| crystal | space group | system | functional | remark | result |
|---|---|---|---|---|---|
| tetragonal Ir₅Sn₇ intermetallic | I4mm | In_Sn defect (site 1 of 3), substituted fraction x = 1/21 | DFT (LDA) | doubtful: it includes the strain energy of another functional's geometry | ΔE_sub 0.46 eV |
| rhombohedral Ba₂PdAu₆Si (barium palladium gold silicide) | R-3m | (11-20) slab, t_film = 9.9 Å | SevenNet-l3i5 (machine-learned potential) | - | γ_surf 0.54 J m⁻² |
| cubic Nb₁₅In intermetallic | Pm-3m | neutral V_Nb defect (site 2 of 4), Nb-rich case, periodic cell with 32 atoms | DFT-PBEsol | - | formation enthalpy 2.66 eV |
| Sr4RhAg | - | (010) film, about 14 Å thick (on the ordered crystal's own axes), with La for the outermost Sr | vdW-DF-C09 | - | E_vac − E_F 2.00 eV |
| orthorhombic Cs₂MgSi (cesium magnesium silicide) | Cmcm | - | DFT-r2SCAN | - | V/N 42.4 Å^3/atom |
| tetragonal Ta₂WCu intermetallic | P4/mmm | (1 1 0) slab, t_film = 4.6 Å | HSE03 | - | theoretical band gap E_g 0.00 eV |
| LaCoC | P42/mmc | Sr substituting for La, 1 in 8 | DFT-r2SCAN | doubtful: the k-mesh, or the interpolation on it, may be too coarse | average DOS within approximately ±0.4 eV of the Fermi level 0.715 states/eV per atom |
| cubic SnAu intermetallic | Pm-3m | (1 1 0) slab, t_film = 7.4 Å | PBEsol+SOC | - | average DOS within approximately ±0.2 eV of the Fermi level 0.474 states/eV per atom |
| monoclinic CaPb₂Br₆ (calcium lead bromide) | C2/m | - | rVV10 | without LO-TO splitting | highest Γ-point phonon frequency 211 cm^-1 |
| MnNiSe2 | P-3m1 | (10-10) surface, 6.3 Å film | DFT-PBEsol | - | magnetization M 0.80 μB/atom |
| tetragonal Ti₄Zn intermetallic | I4/mmm | Nb_Ti defect (next to 12 Ti), substituted fraction x = 1/20 | DFT-r2SCAN | - | cell parameter a 2.901 Å; length of lattice vector c 19.72 Å; mean distance between the dopant and its 12 nearest neighbours 2.923 Å; relative change in volume per atom 0.075 % |
| MoVS₄ (molybdenum vanadium sulfide) | - | neutral v_S defect (next to 2 Mo and 1 V) in a sheet, calculated in a cell of 36 atoms | DFT (LDA) | - | average DOS within approximately ±0.4 eV of the Fermi level 0.439 states/eV per atom |
| Na2CdSnS4 | I-4 | (100) surface, 12.9 Å film | sX-LDA | - | IP 6.59 eV |
| orthorhombic Ir₂Rh intermetallic | Immm | (0 0 1) slab, t_film = 16.2 Å | DFT-PBEsol | - | average DOS within approximately ±0.2 eV of the Fermi level 1.304 states/eV per atom |
| orthorhombic MgNiO₃ (magnesium nickel oxide) | Pnma | (1 0 0) slab, t_film = 7.7 Å | r2SCAN+rVV10 | doubtful: the gap is so narrow that the bands may be crossed or inverted | theoretical band gap E_g 0.08 eV |
| cubic MgSc₂Ir intermetallic | Fm-3m | (1 1 0) slab, t_film = 11.7 Å | v2-sregTM | - | average DOS within approximately ±0.2 eV of the Fermi level 0.956 states/eV per atom |